DFT results

crystal, symmetry, system, method, remark, result
cubic cobalt disilicide, Fm-3m, Re-on-Co substitution, PBEsol on r2SCAN geometries, not checked against measurements, heat of solution of rhenium (references: bulk Re and bulk Co) 2.61 eV
ferroelectric orthorhombic hafnium(IV) oxide, -, "pair made of a Ti-on-Hf substitution and a H interstitial defect, charge -2, spin 1/2, about C1 symmetry, nucleus: O with 1 Ti at 2.12 Å and 3 Hf at 2.13 to 2.23 Å, 2.12 Å from the atom with the most spin", r2SCAN on HSE06 geometries, the electron may be partly the host's own, eQV_zz/h at the ¹⁷O nucleus -0.95 MHz; ∫(ρ↑ − ρ↓) dV over the atom's Voronoi cell 0.014 electrons
amorphous In-Zn mixed oxide with a molar In-to-Zn ratio of 1:1, -, "In atom (bonded to 5 O; to 6 O without the defect; 2.80 Å from the defect) at an O vacancy holding two H (charge +2; as one H on metal and a hydroxyl; the missing O was bonded to 3 In and 1 Zn; nearest metals Zn at 1.8 Å, In at 2.2 Å, In at 2.3 Å, In at 2.8 Å and In at 3.0 Å)", HSE06 on r2SCAN geometries, "such values missed their lab check, which had only other elements; a learned potential made the glass", ¹¹⁵In quadrupolar coupling constant C_Q 162 MHz
"hydroxylated α-cristobalite SiO2(101) (single silanols, 4.9 OH/nm²)", -, "band of the O-H stretch of hydrogen-bonded OH bonded to Hf (one mode per cell) at the reacting site after the step O-Hf(C5H5)2Cl* + H2O → O-Hf(C5H5)2(OH)* + HCl (earlier: HfCp2Cl2 binds at O-H and loses Cl as HCl), lateral cell size 1.6 nm²", rev-vdW-DF2, such values missed their lab check in r2SCAN+rVV10; the product may have lower forms, harmonic vibrational frequency 3573 1/cm
a-Al2O3-coated a-In3GaZn2O8, -, Al atom (bonded to 4 O at 1.78 to 1.89 Å; 1.9 Å from the defect's centre; 2.9 Å into the amorphous Al2O3 from the interface) at an O vacancy (charge 0; 3.3 Å into the amorphous Al2O3 from the interface) in a stack, r2SCAN ΔSCF on HSE06 geometries, atoms' shifts narrowly missed their lab check; one small model of the interface; the frozen core made Al's shifts 12% off in test molecules, ΔEB(Al 2p) referenced to the average line position inside the a-Al2O3 layer without the defect -0.57 eV
yttrium interstitial in amorphous Cu50Ta50, -, "starting positions at the largest voids, after relaxation, mean over sites", RPBE on r2SCAN geometries, not checked against measurements; a learned potential made the glass; other atoms move most in some hops, E_sol at the TS of the minimum-barrier hop (vs. bulk Y) 2.40 eV
adsorbate-free Ir(111), -, "C atom (in CH2O; bonded to 2 H and O, and to Ir of the surface) of the adsorbed product of the step OMe* → H2C=O* + H* (earlier: OMe is adsorbed alone), at a coverage of 0.98/nm²", RPBE ΔSCF on r2SCAN+rVV10 geometries, the product may have lower forms, "binding energy of the C 1s photoemission line (zero at the Fermi level, calibrated using one measured line) 284.40 eV"
wurtzite aluminium nitride, -, "pair made of a Ga-on-Al substitution and a Zn-on-Al substitution, charge 0, spin 1/2, about Cs symmetry, nucleus: N with 2 Al at 1.85 Å, 1 Ga at 1.95 Å and 1 Zn at 1.96 Å, 3.23 Å from the atom with the most spin", HSE, -, a_iso(¹⁴N) 3.68 MHz; axial part b of the ¹⁴N hyperfine interaction (A∥ = a_iso + 2b) 3.99 MHz; ¹⁴N quadrupole coupling constant e²qQ/h 1.51 MHz; η 0.69; ∫(ρ↑ − ρ↓) dV over the atom's Voronoi cell 0.075 electrons; PAW-sphere s spin population of the atom 0.002 electrons